Calculated properties

formula & symmetry & system & functional & remark & result \\
\hline
Ru(0001) with a terrace Cl coverage of 6.0 nm⁻² & - & etch step *RuCl2 + *Cl → RuCl3(g) (the Ru is an adatom, and takes Cl from the terrace), lateral cell area of 1.01 nm² & r²SCAN+rVV10 & not checked against measurements; the open-shell product is less sure & overall barrier (largest rise from any state to a later one, desorption included) 4.41 eV \\
zinc blende Ga$_{0.75}$Sc$_{0.25}$N with O on 12.5% of the anion sites and compensating vacancies on 4.17% of the cation sites & - & cell and ions relaxed to zero stress, single Ga$_{34}$Sc$_{12}$N$_{42}$O$_6$ SQS cell & r²SCAN+rVV10 & - & effective coordination number of Ga 4.0; mean bond length of Ga 1.949 Å; effective coordination number of Sc 4.0; mean bond length of Sc 2.054 Å; effective coordination number of N 3.9; mean bond length of N 1.974 Å \\
Si$_2$Ti & Cmcm, orthorhombic & randomly located silicon vacancy defects (V_Si), Si-site fraction 5%, overall site fraction 3.0/100 & LDA on PBEsol geometries & - & density of states at the Fermi level 0.33 states/(eV atom) \\
gas-phase reaction Mo(NMe2)5 → MoH(NMe2)4 + MeN=CH2 & - & - & r²SCAN-D4//PBE0-D3(BJ) & not checked against measurements & reaction enthalpy at 298 K 136.0 kJ/mol \\
Al/Ni-terminated NiAl(110) with one outermost Al atom replaced by Ga & - & - & rev-vdW-DF2 & - & height of Ga above the clean surface's top atoms 0.09 Å; displacement of Ga from the lattice site 0.09 Å; distance from Ga to the nearest Ni 2.50 Å; distance from Ga to the nearest Al 2.89 Å; Bader charge of Ga 0.14 e; largest displacement of a host atom 0.02 Å \\
aqueous cleavage of the Si-O bond of Si-OH at a corner of the cage Si4O6, whose other corners bear H (a cluster model of SiO2) by H3PO4 & - & 1 M etchant, 3 more waters treated explicitly, associative channel & B3LYP-D4/C-PCM & this method missed its lab check & Gibbs energy rise at 25 °C (between the two points that set ωB97M-V's barrier) 31.7 kJ/mol \\
α-quartz O$_2$Si & - & B incorporated on the Si sublattice next to C incorporated on the O sublattice (B$_\text{Si}$–C$_\text{O}$), charge 0, C1 symmetry, local vibrational mode: the 2nd highest of 3, shared by the defect's C and B & r2SCAN & its lab check passed, but had no case like this & harmonic wavenumber 1341 cm-1; harmonic wavenumber (¹⁰B in place of ¹¹B at the defect's B) 1373 cm-1; harmonic wavenumber (¹³C in place of ¹²C at the defect's C) 1335 cm-1; harmonic wavenumber (¹⁸O in place of ¹⁶O at an O 1.36 Å from the defect's B) 1321 cm-1 \\
non-crystalline In-Zn oxide of metal composition In:Zn = 1:3 & - & O atom (bonded to 1 In and 3 Zn; 3.22 Å from the defect) at an O vacancy holding two H (charge 0; as two H on metals; the missing O was bonded to 1 In and 3 Zn; nearest metals Zn at 1.9 Å, Zn at 2.1 Å, Zn at 2.2 Å, In at 2.3 Å and Zn at 3.0 Å) & HSE06 on r²SCAN geometries & such values missed their lab check; a learned potential made the glass & quadrupole coupling C_Q of ¹⁷O -0.96 MHz \\
W & Im$\bar{3}$m, cubic & vacancy-mediated migration of Ru, W-site substitutional–vacancy pair, vacancy also on the W site & optB86b-vdW on r²SCAN geometries & not checked against measurements & migration barrier (in all three dimensions) 1.64 eV; top of the highest hop in which the guest moves (above the lowest guest-vacancy pair) 1.17 eV; solute-vacancy binding energy (positive if they attract) 0.49 eV \\
wurtzite ZnO alloyed with Mg at 66.7% of the cation sites & - & (0001) film, 0% epitaxial strain, one Mg$_{32}$Zn$_{16}$O$_{48}$ SQS supercell & r²SCAN+rVV10 & the same calculation in HSE06 missed its lab check & theoretical band gap (counting any defect levels) 2.92 eV \\
Si on Ga's site near the interface of Si3N4 on the polar faces of GaN & - & GaN side of interface 1, the Ga-face (0001) of GaN facing Si$_3$N$_4$, 5.9 Å in, 4 N neighbours & r2SCAN & one site in one model; shallow levels aren't counted & stable charge across the gap of GaN 1 e \\
Al/Ta co-substituted Pca2₁ ZrO$_2$ (Al on 12.5% of cation sites, Ta on 12.5% of cation sites) & - & cell and ions relaxed to zero stress, single Zr$_{24}$Al$_4$Ta$_4$O$_{64}$ SQS cell, single-domain state, 1 along the long axis, 3 along P measured from the fluorite phase & r2SCAN & not checked against measurements & elastic constant C11 186 GPa; elastic constant C22 350 GPa; elastic constant C33 340 GPa; elastic constant C23 118 GPa; elastic constant C13 37 GPa; elastic constant C12 76 GPa \\